{"compound": "KPbF3", "space_group": "Pmmn, orthorhombic", "method": "DFT-LDA", "ΔHf [eV atom⁻¹]": -2.6}
{"compound": "WAlSe4", "space_group": "Cmmm, orthorhombic", "method": "r2SCAN-L", "ΔHf [eV atom⁻¹]": -0.4}